Compound	Case	Method	Remark	Ru 3d5/2 binding energy (referenced to the Fermi level, calibrated to one measured line) [eV]	ΔEB(Ru 3d5/2) relative to the substrate line [eV]
Ru(0001), with a quarter layer of O in hcp hollows (2×2)	surface Ru atom (bonded to O and 9 Ru, and to Zn of the adsorbate; 1.2 Å below the adsorbate-free surface's top heavy atom) beside intact adsorbed ZnEt2, coverage 0.57 per nm²	RPBE ΔSCF on r2SCAN+rVV10 geometries	its lab check passed, but had no case like this; at best metastable, as a reacted form is lower	279.98	-0.01